Calculated properties

HSE06 on r2SCAN geometries gives an O atom (bonded to 4 In; 3.02 Å from the defect) at interstitial H (charge -1; as a hydroxyl; nearest metals Zn at 2.4 Å, In at 2.6 Å, In at 2.6 Å, In at 2.7 Å and In at 2.9 Å) in amorphous In-Zn oxide (In:Zn = 5:1) (remark: such values missed their lab check; a learned potential made the glass; metals trap two of the electrons, and in HSE06 such forms are almost never as stable as charge +1; includes a lasting rearrangement of the glass) a quadrupole coupling C_Q of ¹⁷O of 2.77 MHz.
r²SCAN predicts that an O atom (bonded to 4 In; 2.82 Å from the defect) at an O vacancy holding one H (charge +1; as H on metal; the missing O was bonded to 2 In and 1 Ga; nearest metals Ga at 1.7 Å, In at 2.4 Å, In at 2.6 Å, In at 3.3 Å and In at 3.6 Å) in a-In–Ga–Zn–O with cation ratio In:Ga:Zn = 4:1:1 (remark: not checked against measurements; a learned potential made the glass; without the cell's charged background, about 0.2 eV higher per unit of positive charge; with the core hole its sign may differ) has an initial-state O 1s binding-energy shift (relative to its element's mean in the defect-free film) of 0.07 eV and an initial-state O 1s binding-energy shift (relative to the same atom without the defect) of -0.09 eV.
HISS predicts that W-for-Ga substitution with extra H near the interface of a-SiO2 capping a-InGaZnO4 (model 2) (1.8 Å from interface 1 on the amorphous InGaZnO4 side) (remark: one site in one model; shallow levels aren't counted; the passivant doesn't stay bonded at the defect; includes a wider rearrangement of the stack) has a stable charge with the Fermi level at the VBM of amorphous InGaZnO4 of 4 e and a stable charge with the Fermi level at the CBM of amorphous InGaZnO4 of 1 e.
r2SCAN+rVV10 on rescaled r2SCAN geometries predicts that He bound to the Mo vacancy in MoN (space group Pnma) (He adjacent to 6 N and 4 Mo) (remark: not checked against measurements) has a binding energy of interstitial He to the vacancy (positive if they attract, without zero-point energy) of 3.12 eV and a binding energy of interstitial He to the vacancy (positive if they attract, with zero-point energy from r2SCAN) of 3.17 eV.